Crystal	System	Method	Remark	Distance from the S solute to the nearest Ta atom [Å]	Distance from the S solute to the nearest Al atom [Å]	Distance from the S solute to the nearest N atom [Å]	Bader charge on the S solute atom [e]	Voronoi atomic volume of segregated S [Å^3]
S substituting for Al at the metastable form of the coincidence interface of Al-terminated θ-CuAl2(001) with Ta-terminated WC-type TaN(0001)	most stable site, one solute atom per 1.08 nm², matched at 3:15 surface cells, rotated by 15°, TaN strained by 0.1% and -3.7%	r2SCAN	an idealized interface, with no sites tried inside the TaN; the clean interface may be only metastable	2.43	2.85	3.24	-1.25	18.3